ZnInGaO4 (R3m, #160), boron interstitial (B_{i}), ordered model, q = +3, n_def = 1×10²⁰ cm⁻³, without phonon-carrier scattering by r2SCAN + T-matrix and Boltzmann transport (remark: this method missed its lab check on dopants that give free carriers; the defect's scattering is probably a little low; the real, disordered material conducts heat much less well) -> mean phonon-defect scattering rate from the force-constant change alone (0.5 THz) 0.21 ns⁻¹, mean phonon-defect scattering rate from the force-constant change alone (1 THz) 4.7 ns⁻¹, mean phonon-defect scattering rate from the force-constant change alone (1.5 THz) 50 ns⁻¹, mean phonon-defect scattering rate from the force-constant change alone (2 THz) 190 ns⁻¹, mean phonon-defect scattering rate from the force-constant change alone (3 THz) 120 ns⁻¹, mean phonon-defect scattering rate from the force-constant change alone (4 THz) 130 ns⁻¹
monoclinic Ga2O3, manganese incorporated on the gallium sublattice (MnGa), Ga_oct site, q = 0, total spin moment 4 μ_B per defect, 1×10²⁰ defects cm⁻³ by HSE06 (partly with r2SCAN force constants) + T-matrix and Boltzmann transport (remark: the same calculation in r2SCAN missed its lab check; leaves out scattering by the defect's spin or reorientation) -> mean phonon-defect scattering rate from the force-constant change alone (1.5 THz) 1.6 ns⁻¹, mean phonon-defect scattering rate from the force-constant change alone (2 THz) 5.6 ns⁻¹, mean phonon-defect scattering rate from the force-constant change alone (3 THz) 13 ns⁻¹, mean phonon-defect scattering rate from the force-constant change alone (4 THz) 17 ns⁻¹, mean phonon-defect scattering rate from the force-constant change alone (6 THz) 15 ns⁻¹